Calculated properties

1. alpha-aluminium oxide (R-3c), F_O-F_O associate, charge 0, atom: Al with 4 O at 1.86 to 2.06 Å and 1 F at 2.41 Å, 2.4 Å from the defect: r2SCAN ΔSCF (remark: such values missed their lab check, which had only other elements) Al 2p core-level binding energy shift from the defect-free crystal -1.66 eV, initial-state term of ΔE_B(Al 2p) (defective minus perfect crystal) -0.93 eV, final-state term of the Al 2p CLS (referenced to the defect-free bulk) -0.73 eV
2. wurtzite aluminum nitride, H_i-N_i associate, charge -2, atom: Al with 1 H at 1.76 Å and 4 N at 1.79 to 1.98 Å, 1.8 Å from the defect: r2SCAN ΔSCF (remark: such values missed their lab check, which had only other elements) Al 2p core-level binding energy shift from the defect-free crystal -1.73 eV, initial-state term of ΔE_B(Al 2p) (defective minus perfect crystal) -1.61 eV, final-state term of the Al 2p CLS (referenced to the defect-free bulk) -0.12 eV